First-principles data

Compound & Case & Theory & Average length of the stretching bonds [Å] & Cartesian interatomic force constant along the bond [eV/Å²] \\
\hline
hydroxylated (101) face of α-cristobalite SiO$_{2}$ with 4.9 OH nm⁻² present as single silanols & band of the Si-O stretch of OH bonded to Si and Zn (one mode per cell) at the reacting site before the step Zn-O-H* + Hf(NMe2)4 → Zn-O-Hf(NMe2)3* + HNMe2 (earlier: ZnMe2 binds at O-H and loses Me as CH4, then H2O replaces the grafted group's Me with OH, releasing CH4), computational cell 1.6 nm² in area & r2SCAN+rVV10 & 1.658 & 21.8 \\